At the isotropic Eliashberg theory in r2SCAN level, Ta2Te in P4/nmm shows a T$_c$ obtained from the isotropic Eliashberg equations with the r²SCAN functional of 11.1 K.
At the isotropic Eliashberg theory in r2SCAN level, tetragonal B4 Ir4 Sr1 in P4$_2$/n shows a T$_c$ obtained from the isotropic Eliashberg equations with the r²SCAN functional of 3.6 K.
According to isotropic Eliashberg theory in r2SCAN, C16 Zr2Ni in I4/mcm has a T$_c$ obtained from the isotropic Eliashberg equations with the r²SCAN functional of 4.4 K. In the lab, it shows a superconducting temperature of 1.52 K.
At the isotropic Eliashberg theory in r2SCAN level, rhombohedral B2 Ca3 Ni7 in R-3m shows a T$_c$ obtained from the isotropic Eliashberg equations with the r²SCAN functional of 0.0 K.
According to isotropic Eliashberg theory in r2SCAN, tetragonal ditungsten boride in I4/m has a T$_c$ obtained from the isotropic Eliashberg equations with the r²SCAN functional of 5.5 K. Experimentally, W2B (I4/mcm) has a superconducting temperature of 3.1 K.
At the isotropic Eliashberg theory in r2SCAN level, 413 MAX phase AlTi$_4$N$_3$ shows a T$_c$ obtained from the isotropic Eliashberg equations with the r²SCAN functional of 0.0 K.